Ba2NbO4 [I4/mmm], (001) surface, 6.6 Å film by optPBE-vdW → DOS within ~0.2 eV of EF 0.504 states/eV per atom
tetragonal CuCo4Sc5 [P4/mmm], (101) surface, 12.0 Å slab by DFT (PBEsol) → DOS within ~0.2 eV of EF 0.755 states/eV per atom
rhombohedral AgAu2RhMg4 [R-3m], (11-20) surface, 4.5 Å slab by optPBE-vdW (remark: doubtful) → DOS within ~0.2 eV of EF 0.508 states/eV per atom
hexagonal NiLaSb [P63/mmc] by r2SCAN meta-GGA → DOS within ~0.2 eV of EF 0.425 states/eV per atom
In2Ir, film, in (110) orientation,, approx. thickness 9 Å, Sn instead of the outermost In by WC (remark: doubtful) → DOS within ~0.2 eV of EF 0.561 states/eV per atom
rhombohedral Ni2PdCo2 [R-3m] by r2SCAN+rVV10 → DOS within ~0.2 eV of EF 1.072 states/eV per atom, spin polarisation of the electronic states near the Fermi level -71.95 %, maximum spin magnetic moment on a single atom 1.992 μB
CrRu2Zn [P4/mmm] by DFT (PBEsol) → DOS within ~0.2 eV of EF 0.894 states/eV per atom, average electron speed at the Fermi level 3.140 10⁵ m/s
orthorhombic PdPtFe3Mn [Pmm2] by DFT (PBEsol) (remark: doubtful) → DOS within ~0.2 eV of EF 0.859 states/eV per atom, spin polarisation of the electronic states near the Fermi level -18.62 %, maximum spin magnetic moment on a single atom 2.809 μB
orthorhombic AgRu5Sc6 [Immm], (001) surface, 20.2 Å slab by r2SCAN meta-GGA → DOS within ~0.2 eV of EF 0.571 states/eV per atom
CaNi2Cu4 [I4/mmm], (101) surface, 7.6 Å film by HISS → DOS within ~0.2 eV of EF 0.310 states/eV per atom
ZrNbAlC [P-6m2], (11-20) surface, 7.9 Å film by r2SCAN+rVV10 → DOS within ~0.2 eV of EF 0.517 states/eV per atom
AgTi, film, in (101) orientation,, approx. thickness 14 Å, Cd instead of the outermost Ag by BLYP → DOS within ~0.2 eV of EF 0.815 states/eV per atom